With HSE06, we obtain for GeSn2Se6 [C2/m] (remark: doubtful: it includes the strain energy of another functional's geometry) an enthalpy of formation of -0.29 eV atom⁻¹.
Calculations on SnMg2SiN4 [I-4, no. 82] with RPA@r2SCAN (remark: doubtful: it includes the strain energy of another functional's geometry) yield an enthalpy of formation of -0.86 eV atom⁻¹.
With RPA@r2SCAN, we obtain for rock-salt InSe an enthalpy of formation of -0.51 eV atom⁻¹. As measured, InSe (phase not stated) has a formation enthalpy of -120 kJ/mol.
Calculations on GaZr2C [R3m, no. 160] with RPA@r2SCAN yield an enthalpy of formation of -0.80 eV atom⁻¹.
Calculations on Cd4K2Cs2AsP3 [Cm, no. 8] with PBEsol yield an enthalpy of formation of -0.35 eV atom⁻¹.
With r2SCAN+SOC, we obtain for Ag2AuGaF6 [C2/m] an enthalpy of formation of -1.79 eV atom⁻¹.
With PBEsol, we obtain for Mg3Hg2O5 [C2/m] an enthalpy of formation of -1.65 eV atom⁻¹.
Calculations on ZnPt2ScLa [I-4m2, no. 119] with PET-OMAD-S (machine-learned potential) yield an enthalpy of formation of -0.97 eV atom⁻¹.